Computed values

The band of the O-H stretch of weakly hydrogen-bonded OH bonded to Si (2 modes per cell) at the reacting site before the step Mo(CO)6 → Mo(CO)5* + CO on α-cristobalite SiO$_{2}$(101) with a single-silanol density of 4.9 nm⁻² (1.6 nm² cell) was studied in DFT-PBEsol (remark: not checked against measurements), where its IR intensity per cell with the field normal to the surface equals 27 km/mol.
Within DFT-PBEsol, the band of the bend of GeH bonded to three Si (2 modes per cell) at the reacting site after the step AsH3(g) → AsH2* + H* (at the two atoms of one dimer (bare Si and bare Ge)) on clean Si(001)-2×1 (2.4 nm² cell) (remark: not checked against measurements; the product may have lower forms; rough, from few k-points) is found to have an IR intensity per cell summed over both in-plane directions of 790 km/mol.
Within rev-vdW-DF2, the band of the rock of CH3 bonded to Si (mixed with the antisymmetric Si-C stretch of CH3 bonded to Si; the 3rd highest in wavenumber of 3 such; 3 modes per cell) at the reacting site after the step O-H* + SiMe3Cl → O-SiMe3* + HCl on OH-covered monoclinic HfO$_{2}$($\bar{1}$11) (2.3 terminal OH nm⁻², 2.3 bridging OH nm⁻²) (1.3 nm² cell) (remark: not checked against measurements; the product may have lower forms) is found to have an IR intensity per cell with the field normal to the surface of 0.6 km/mol.
The band of the bend of NH bonded to two Si (mixed with the antisymmetric Si-N stretch of NH bonded to two Si; 6 modes per cell) on β-Si3N4(10-10) with 4.5 NH2 and 4.5 NH per nm² (1.3 nm² cell) was studied in rev-vdW-DF2 (remark: not checked against measurements), where its IR intensity per cell with the field normal to the surface equals 2.6 km/mol.
The band of the O-H stretch of weakly hydrogen-bonded OH bonded to two Al (3 modes per cell) at the reacting site after the step O-H* + HfCl4 → O-HfCl3* + HCl on hydroxylated (0001) surface of α-Al$_{2}$O$_{3}$ at a bridging OH coverage of 15.3 nm⁻² (1.4 nm² cell) was studied in DFT-PBEsol (remark: not checked against measurements; the product may have lower forms), where its IR intensity per cell with the field normal to the surface equals 310 km/mol.